Computed values

When Li substituting for Mg (Li_Mg) in Al2 Ga1 Mg1 Zn1 (I4mm) (1 in 5) is calculated with LDA, the N(E) within ~0.4 eV of E_F is 0.236 states/eV per atom.
We ran HSE03 on a Ga1 Ni1 V1(11-20) slab (P-6m2) (10.1 Å film) (remark: doubtful: it includes the strain energy of another functional's geometry) and found that its specific surface energy is 2.16 J/m2.
We ran r²SCAN on Cl4 Cs2 I2 Sn1 (I4/mmm) and found that its CBM effective mass is 0.44 m_e.
When a Mo11 Ti1(0 1 0) slab (Cmmm) (13.2 Å film) is calculated with r²SCAN, the mean nearest-neighbour distance is 2.671 Å, the film thickness measured between the outermost atomic centers is 11.03 Å and the shortest nearest-neighbor distance is 2.617 Å.
We ran GGA-PBEsol on the (010) surface of BaMnF4 (Cmc21) (22.6 Å film) (remark: not the ground state) and found that its maximum site-projected spin moment is 4.293 μ_B.
We ran optB88-vdW on H3 Nb2 Se6 Ta1 (Cm) and found that its average volume per atom is 17.4 A^3/atom.
We ran HSE on the (010) surface of NbMo4 (Fmmm) (4.5 Å film) and found that its workfunction is 4.54 eV.
When a neutral Ru vacancy defect (Vac_Ru) in F6 Ga1 Ru1 (R-3) (32-atom cell, from the pure elements) is calculated with r²SCAN (remark: doubtful), the formation energy E_f is 3.81 eV.